First-principles data

crystal & space group & system & method & result \\
\hline
Cu$_2$HfTeSeS & C2/m & at 300 kelvin & r²SCAN & median speed of the phonons responsible for heat conduction along the hardest heat-flow direction 1.0 km/s; median lifetime of heat-carrying phonons along the direction of lowest thermal conductivity 37 ps \\
Sr$_2$Ni(BO$_3$)$_2$ & C2/m & at 300 kelvin & r2SCAN+U & frequency below which phonons contribute 50% of κ$_L$ in 100 nm grains 81 cm^-1; frequency below which phonons contribute 90% of κ$_L$ in 100 nm grains 245 cm^-1 \\
Rb$_2$Li$_5$B$_7$O$_{14}$ & Ama2 & - & r²SCAN & refractive index n$_a$ (E ∥ a) 1.550; index of refraction for b-polarized light 1.567; n (E ∥ c) 1.573 \\
BaAu$_2$P$_4$ & Fddd & - & r²SCAN & upper limit of the phonon spectrum 454 cm^-1; first moment of the normalized phonon density of states 202 cm^-1; first-moment Debye temperature 388 K; largest phonon band gap 71 cm^-1; zero-point energy (ZPE) 37.7 meV/atom; mass-specific isochoric heat capacity at 298 K 0.239 J/(g K) \\